{"compound": "threefold-coordinated N with a dangling bond (bonded to two Al and one Ga) near Si₃N₄/Al₀.₂₅Ga₀.₇₅N interfaces on polar Al₀.₂₅Ga₀.₇₅N faces", "system": "0.8 Å into the Al0.25Ga0.75N from interface 2, the N face, (000-1), of Al0.25Ga0.75N against Si3N4, total charge 0, reaction: N• + H2 → N-H + H", "method": "HISS", "remark": "one path at one site in one model; the released atom ends up bonded, not free; the start is hardly a minimum; not checked against measurements", "initial-state energy on the reaction path, measured from the bare neutral dangling bond and isolated H₂ [eV]": 0.35}